DFT results

The reaction O-H* + O-AlBr2* → (O)2AlBr* + HBr (later ligand exchange; following O-H* + AlBr3 → O-AlBr2* + HBr; the grafted Al is bonded to one O and one OH of the surface) on amorphous SiO₂ with 4.1 OH groups per square nanometer (in-plane supercell area 1.45 nm²) was studied in RPBE//r²SCAN+rVV10 (remark: r2SCAN+rVV10 missed its lab check on barriers; one patch of a glass that a learned potential made), where its activation barrier equals 1.24 eV.